Calculated properties

With r²SCAN+rVV10, we obtain for C6H4CdN4S2 (P21/m, No. 11) an electron mass within layers of 6.6 m_e, an electron density of states mass of 7.3 m_e, an effective density of conduction states at 300 K of 5e+20 per cm³, a distance to the next conduction band of 0.00 eV, a hole mass of 2.3 m_e and a hole mass within layers of 1.8 m_e.
Calculations on thallium gold bromide (TlAuBr6) (P-1, No. 2) with r²SCAN+rVV10 yield an electron mass within layers of 1.1 m_e, an electron density of states mass of 2.4 m_e, an effective density of conduction states at 300 K of 9.5e+19 per cm³, a distance to the next conduction band of 0.59 eV, a hole mass of 3.4 m_e and a hole mass within layers of 2.7 m_e.
With r²SCAN+rVV10, we obtain for scandium protactinium iodide (ScPaI6) (C2/m, No. 12) an electron mass within layers of 1.0 m_e, an electron density of states mass of 4.7 m_e, an effective density of conduction states at 300 K of 2.5e+20 per cm³, a distance to the next conduction band of its spin of 0.00 eV, a hole mass of 6.3 m_e and a hole mass within layers of 4.8 m_e.
With r²SCAN+rVV10, we obtain for PbS (Cmcm) an electron mass within layers of 1.7 m_e, an electron density of states mass of 0.94 m_e, an effective density of conduction states at 300 K of 2.3e+19 per cm³, a distance to the next conduction band of 2.00 eV, a hole mass of 0.26 m_e and a hole mass within layers of 0.18 m_e. Experimentally, PbS (Fm-3m) has a hole mass of 0.1 m_e (approximate).
With r²SCAN+rVV10, we obtain for VSBr (P21/m, No. 11) an electron mass within layers of 2.8 m_e, an electron density of states mass of 4.0 m_e, an effective density of conduction states at 300 K of 2e+20 per cm³, a distance to the next conduction band of its spin of 0.00 eV, a distance to the conduction bottom of the other spin of 0.30 eV and a hole mass of 2.3 m_e.
Calculations on WO2F2 (Pmc21) with r²SCAN+rVV10 yield an electron mass within layers of 0.57 m_e, an electron density of states mass of 2.7 m_e, an effective density of conduction states at 300 K of 1.1e+20 per cm³, a distance to the next conduction band of 0.78 eV, a hole mass of 1.7 m_e and a hole mass within layers of 1.2 m_e.
Calculations on RbNbOBr4 (C2) with r²SCAN+rVV10 yield an electron mass within layers of 1.8 m_e, an electron density of states mass of 5.9 m_e, an effective density of conduction states at 300 K of 3.6e+20 per cm³, a distance to the next conduction band of 0.67 eV, a hole mass of 4.3 m_e and a hole mass within layers of 4.9 m_e.
Calculations on barium nickel chloride (BaNiCl5) (Immm, No. 71) with r²SCAN+U+rVV10 yield an electron mass within layers of 1.6 m_e, an electron density of states mass of 8.6 m_e, an effective density of conduction states at 300 K of 6.3e+20 per cm³, a distance to the next conduction band of its spin of 1.51 eV, a hole mass of 1.9 m_e and a hole mass within layers of 1.3 m_e.
Calculations on PaSbS4 (C2/m, No. 12) with r²SCAN+rVV10 yield an electron mass within layers of 2.1 m_e, an electron density of states mass of 7.2 m_e, an effective density of conduction states at 300 K of 4.8e+20 per cm³, a distance to the next conduction band of 0.13 eV, a hole mass of 0.73 m_e and a hole mass within layers of 0.56 m_e.
With r²SCAN+rVV10, we obtain for yttrium thiophosphate (YPS4) (P21/c, No. 14) an electron mass within layers of 1.2 m_e, an electron density of states mass of 1.4 m_e, an effective density of conduction states at 300 K of 4.1e+19 per cm³, a distance to the next conduction band of 0.15 eV, a hole mass of 1.7 m_e and a hole mass within layers of 1.2 m_e.
With r²SCAN+rVV10, we obtain for AuBS2 (C2/c, No. 15) an electron mass within layers of 1.3 m_e, an electron density of states mass of 3.1 m_e, an effective density of conduction states at 300 K of 1.4e+20 per cm³, a distance to the next conduction band of 0.52 eV, a hole mass of 0.69 m_e and a hole mass within layers of 0.55 m_e.
With r²SCAN+rVV10, we obtain for PdSeO3 (P21/m) an electron mass within layers of 2.2 m_e, an electron density of states mass of 5.0 m_e, an effective density of conduction states at 300 K of 2.8e+20 per cm³, a distance to the next conduction band of 0.00 eV, a hole mass of 2.2 m_e and a hole mass within layers of 1.7 m_e.
With r²SCAN+U+rVV10, we obtain for CoMoTeO6 (P21212) an electron mass within layers of 1.2 m_e, an electron density of states mass of 3.0 m_e, an effective density of conduction states at 300 K of 1.3e+20 per cm³, a distance to the next conduction band of its spin of 0.00 eV, a hole mass of 4.2 m_e and a hole mass within layers of 3.0 m_e.
Calculations on alpha-zirconium nitride chloride with r²SCAN+rVV10 yield an electron mass within layers of 0.38 m_e, an electron density of states mass of 1.6 m_e, an effective density of conduction states at 300 K of 4.9e+19 per cm³, a distance to the next conduction band of 1.05 eV, a hole mass of 0.76 m_e and a hole mass within layers of 0.51 m_e.
With r²SCAN+rVV10, we obtain for CaBiO2(NO3) (Imm2, No. 44) an electron mass within layers of 1.2 m_e, an electron density of states mass of 1.8 m_e, an effective density of conduction states at 300 K of 6e+19 per cm³, a distance to the next conduction band of 1.46 eV, a hole mass of 4.9 m_e and a hole mass within layers of 3.5 m_e.
With r²SCAN+rVV10, we obtain for Sn4SeS3 (Pm, No. 6) an electron mass within layers of 0.21 m_e, an electron density of states mass of 0.48 m_e, an effective density of conduction states at 300 K of 8.3e+18 per cm³, a distance to the next conduction band of 0.66 eV, a hole mass of 0.58 m_e and a hole mass within layers of 0.39 m_e.